With r2SCAN+rVV10, we obtain for Tl2Pb(TeO3)2 (R-3m) a hole mass (in the ab plane) of 2.2 m_e and a hole mass (along c) of 1.8 m_e.
With r2SCAN+U, we obtain for MnUO4 (Imma) a hole mass (along c) of 0.79 m_e, a hole mass (along b) of 1.7 m_e and a hole mass (along a) of 3.2 m_e.
Calculations on CuReF6 (Cc) with DFT-r2SCAN yield a hole mass (at 19° from c) of 4.8 m_e, a hole mass (along b) of 6.2 m_e and a hole mass (at 19° from the normal to the bc plane) of 9.2 m_e.
Calculations on C16H13ClINO (P-1) with r2SCAN+rVV10 yield a hole mass (at 4° from [011]) of 2.5 m_e, a hole mass (at 13° from the normal to the bc plane) of 7.3 m_e and a hole mass (at 14° from [01−1]) of 11 m_e.
Calculations on Cs2SnBrCl3 (I4mm) with r2SCAN+rVV10 yield a hole mass (in the ab plane) of 0.15 m_e.
Calculations on LuSeCl (Pmmn) with r2SCAN+rVV10 yield a hole mass (along a) of 0.32 m_e, a hole mass (along b) of 0.68 m_e and a hole mass (along c) of 38 m_e.
Calculations on ordered Ba0.8Ca0.2F2 (I4/m) with DFT-r2SCAN yield a hole mass (in the ab plane) of 19 m_e and a hole mass (along c) of 5.8 m_e.
Calculations on Hg2CdO2(SO4) (P-1) with DFT-r2SCAN yield a hole mass (at 4° from a) of 1.6 m_e, a hole mass (at 3° from the normal to the ac plane) of 1.9 m_e and a hole mass (at 11° from the normal to the ab plane) of 3.8 m_e.
Calculations on La6CoCl10 (P-1) with r2SCAN+rVV10 yield a hole mass (at 10° from [1−11]) of 11 m_e, a hole mass (at 22° from [111]) of 16 m_e and a hole mass (at 9° from [1−1−1]) of 27 m_e.
Calculations on RbAgCdCl4 (P21/m) with r2SCAN+rVV10 yield a hole mass (along b) of 0.86 m_e and a hole mass (along c) of 36 m_e.
Calculations on C8H5Br3FNO (P-1) with r2SCAN+rVV10 yield a hole mass (at 10° from [1−10]) of 3.7 m_e, a hole mass (at 16° from c) of 15 m_e and a hole mass (at 26° from a) of 24 m_e.
With r2SCAN+U, we obtain for Li4FeIrO6 (C2) a hole mass (along b) of 3.0 m_e and a hole mass (at 2° from a) of 4.6 m_e.
Calculations on TlAgSeO4 (I-4) with DFT-r2SCAN yield a hole mass (in the ab plane) of 1.4 m_e and a hole mass (along c) of 4.4 m_e.
Calculations on Al2Mo3O12 (Pbcn) with DFT-r2SCAN yield a hole mass (along b) of 3.8 m_e, a hole mass (along c) of 4.1 m_e and a hole mass (along a) of 7.0 m_e.
Calculations on ZnHCl (P21/c) with r2SCAN+rVV10 yield a hole mass (along b) of 2.1 m_e, a hole mass (at 16° from c) of 2.1 m_e and a hole mass (at 16° from the normal to the bc plane) of 4.5 m_e.
Calculations on C7H12O6 (P21) with r2SCAN+rVV10 yield a hole mass (along b) of 3.8 m_e and a hole mass (along [101]) of 5.9 m_e.
With DFT-r2SCAN, we obtain for LaPaV2O8 (I-4) a hole mass (in the ab plane) of 3.7 m_e and a hole mass (along c) of 27 m_e.
With r2SCAN+rVV10, we obtain for Tl3Pb2UTe6 (C2/m) a hole mass (at 4° from a) of 0.93 m_e, a hole mass (along b) of 1.1 m_e and a hole mass (at 4° from the normal to the ab plane) of 4.5 m_e.
Calculations on Na5NpO6 (C2/m) with DFT-r2SCAN yield a hole mass (at 7° from [10−1]) of 2.7 m_e, a hole mass (at 6° from [101]) of 7.7 m_e and a hole mass (along b) of 8.1 m_e.
Calculations on Cs2Sb (Pnma) with r2SCAN+rVV10 yield a hole mass (along a) of 1.2 m_e, a hole mass (along b) of 3.3 m_e and a hole mass (along c) of 6.7 m_e.
With DFT-r2SCAN, we obtain for YCuTeS (P21/c) a hole mass (at 13° from [101]) of 0.29 m_e, a hole mass (along b) of 1.5 m_e and a hole mass (at 23° from [10−1]) of 1.7 m_e.
With r2SCAN+U+rVV10, we obtain for NiTa2F12 (P-1) a hole mass (at 4° from [1−10]) of 7.5 m_e and a hole mass (along [110]) of 32 m_e.
Calculations on CsICl6 (C2/c) with r2SCAN+rVV10 yield a hole mass (at 3° from [101]) of 1.8 m_e, a hole mass (at 3° from [10−1]) of 2.7 m_e and a hole mass (along b) of 4.0 m_e.
Calculations on CsCuInBr6 (P1) with r2SCAN+rVV10 yield a hole mass (at 7° from [1−10]) of 4.3 m_e, a hole mass (at 10° from [110]) of 12 m_e and a hole mass (at 7° from the normal to the ab plane) of 17 m_e.